DFT results

harmonic transition-state theory on rev-vdW-DF2 gives the reaction CH3CHC* → CH2CHC* + H* on Si/Ti-terminated Ti5Si3(0001) (remark: this method missed its lab check on barriers; the program warned about an electronic state; the barrier may be too low, as DFT didn't follow the whole path) a log10 k$_{fwd}$ (s⁻¹) at 200 °C of 7.5, a log10 k$_{fwd}$ (s⁻¹) at 300 °C of 8.5, a log10 k$_{fwd}$ (s⁻¹) at 400 °C of 9.2 and a lg(k$_{rev}$/s⁻¹) at 300 °C, site-normalised, unit coverages of -0.6.